We ran r2SCAN meta-GGA on an In atom (bonded to 6 O at 2.14 to 2.39 Å) in amorphous ternary oxide containing indium and zinc in a mole ratio of 5 to 1 (quenched sample no. 2, free of defects) (remark: such values missed their lab check, which had only other elements; a learned potential made the glass; the sign means little, as η is near 1) and found that its QCC C_Q for In-115 is -117 MHz and its ηQ is 0.95.
We ran ωB97M-V/SMD//B3LYP-D4 with no outer waters and a literature proton hydration energy on the aqueous equilibrium [Ru(OH)4(H2O)2] ⇌ [Ru(OH)5(H2O)]⁻ + H⁺ (remark: this method missed its lab check; the method's mean absolute error on like measurements is 4.1 log units) and found that its acid dissociation exponent at 25 °C is 6.5 and its ΔrG° at 25 °C is 37.0 kJ/mol.
When substitutional Be on the Zr site in polar orthorhombic ZrO2 is calculated with HSE06 hybrid DFT (remark: the host's gap may be too narrow), the (-2/0) level relative to the valence band maximum is 1.60 eV and the (-2/0) level's depth below the conduction band minimum is 3.92 eV.
When the reaction CH2CCH* → CH2C* + CH* on Ni/Si-terminated NiSi(010) (axes b < a < c) is calculated with RPBE//rev-vdW-DF2, the forward barrier Ea,fwd, referenced to the adsorbed reactant is 1.66 eV.
We ran PBE0-D3(BJ) on gaseous [V(OMe)4]2 (remark: a ground state's spin is unsure) and found that its open-shell broken-symmetry singlet energy relative to the triplet is 0.4 kJ/mol.
We ran harmonic transition-state theory on RPBE//rev-vdW-DF2 on the elementary step CH3C(O)NCH* + O* → CH3C(O)NC* + OH* on Co(0001) (remark: a lower path, on which other bonds change too, may exist) and found that its log10 of the site-normalized forward rate constant in s⁻¹ at unit coverages, 200 °C is -0.4, its log10 of the site-normalized forward rate constant in s⁻¹ at unit coverages, 300 °C is 2.0, its log10 of the site-normalized forward rate constant in s⁻¹ at unit coverages, 400 °C is 3.8 and its log10(k_rev/s⁻¹) at 300 °C, per site at unit coverages is -0.7.
When the coincidence interface of Cu(111) with Ta-terminated WC-type TaN(0001) (matched at 4:3 surface cells, rotated by 30°, TaN strained by -0.6% and -0.6%) is calculated with DFT (PBEsol) (remark: not checked against measurements; an idealized interface), the cleavage work within the copper, leaving the interfacial copper layer attached is 3.20 J/m^2.
When a surface Ir atom (bonded to 9 Ir, and to In of the adsorbate; level with the adsorbate-free surface's top heavy atom; one of 3 alike) beside reacted InMe3 (split into CH3In (on Ir) and 2 × CH3 (on Ir)) on adsorbate-free Ir (111) facet (surface coverage 0.98 nm⁻²) is calculated with PBEsol ΔSCF on r²SCAN+rVV10 geometries (remark: its lab check passed, but had no case like this; other products may be lower), the Ir 4f7/2 BE (vs. EF, one-point calibration to experiment) is 60.32 eV and the Ir 4f7/2 binding energy shift relative to the substrate peak is -0.48 eV.
We ran r²SCAN on r²SCAN+rVV10 geometries on Y substituting for Hf at the 180° domain wall on (010) in ferroelectric orthorhombic (Pca2_1) HfO2 (Pbca-type wall (tetragonal X2⁻ mode changes sign, polar layers in register), net charge -1, defect at fractional position (0, 0, 0) of the nonpolar parent, wall area 53 Å² per defect, wall migration by the shift-across path (O crosses the cation plane)) (remark: not checked against measurements; uncorrected for its images' field, which can attract the wall) and found that its domain-wall step barrier through the defect, easier direction is 0.962 eV, its barrier to the wall stepping through the defect in the less favourable direction is 0.997 eV, its ΔE_barrier for the DW to pass the defect, overall, easier direction is 0.962 eV and its overall migration barrier of the domain wall past the defect in the harder direction is 0.997 eV.
We ran HSE06 on r²SCAN+rVV10 geometries on wurtzite AlN with C replacing N at the 180° domain wall on (10-10) (zigzag inversion domain wall IDB*, defect charge -1, one defect in every 185 Å² of wall plane, wall held planar throughout its motion) (remark: not checked against measurements) and found that its clean-wall barrier for an equal wall area is 5.947 eV.
When the etch step (*C)3Si(OH) + HF(g) + HF(g) → (*C)2SiF(OH) + *CH + HF(g) (HF breaking the Si-C back bond, with a second HF as the proton's relay) on SiC (4H polytype, (0001) surface, one OH on every top Si) (A_cell = 0.98 nm²) is calculated with r²SCAN+rVV10 (remark: on the hexagonally stacked one of this polytype's two terraces), the HOMO level of the slab before the etch step (E_vac = 0) is -5.79 eV, the E_LUMO (slab, before reaction, vs. vacuum) is -3.01 eV, the slab HOMO energy vs. vacuum after reaction, with any gas-phase product removed is -5.92 eV and the E_LUMO of the reacted slab (E_vac = 0, any gas product removed) is -3.19 eV.
When cubic HgCsCl3 (Pm-3m) (DFT-r2SCAN optimised crystal structure) is calculated with r²SCAN with spin–orbit coupling (remark: without dispersion, so weakly bound layers or chains may lie too far apart; its Fermi surface is small, so slight doping could change this greatly; it has a gap, or nearly one, in some functional, so may be no metal), the ρλ at constant λ is 567 ×10⁻¹⁶ Ω m².
When a Zn atom (with a share of the trapped electrons; neighbours O at 1.96 and 1.97 Å; nearest metal Ga at 2.40 Å; 4.02 Å from the defect) at an O vacancy holding one H (charge -1; as H on metal; the missing O was bonded to 1 Ga and 3 Zn; nearest metals Ga at 1.7 Å, Zn at 1.8 Å, Zn at 2.1 Å, Ga at 3.7 Å and In at 3.7 Å) in amorphous InGaZnO4 of low density (4.75 g/cm³) is calculated with HSE06 ΔSCF on r²SCAN geometries (remark: not checked against measurements; a learned potential made the glass; it may ionize in a larger cell; metals trap two of the electrons, and in HSE06 such forms are almost never as stable as charge +1; without the cell's charged background, about 0.2 eV higher per unit of positive charge), the ΔEB(Zn 2p) with respect to the pristine-film Zn average is -0.33 eV.
We ran PBE0-D3(BJ)//ωB97X-D3(BJ) on the gas-phase dissociative electron attachment e⁻ + Fe(acac) → Fe + acac⁻ (acac: acetylacetonato) (remark: not checked against measurements; a ground state's spin is unsure) and found that its thermodynamic energy threshold E_thr at 0 K is 0.84 eV.
When the reaction BuSH → SH* + C4H9* (BuSH = butanethiol) on Ru(0001) at full monolayer H* coverage on fcc sites (in-plane cell area 1.01 nm²) is calculated with RPBE//r²SCAN+rVV10 (remark: r2SCAN+rVV10 missed its lab check on barriers), the activation barrier from the adsorbed state is 1.77 eV and the transition-state level, with the zero of energy at the separated reactants is 2.18 eV.
When the gas-phase dissociative ionization e⁻ + ZnCpCl → ZnCl + Cp⁺ + 2 e⁻ is calculated with PBE0-D3(BJ)//ωB97X-D3(BJ) (remark: not checked against measurements), the thermodynamic energy threshold E_thr at 0 K is 11.06 eV.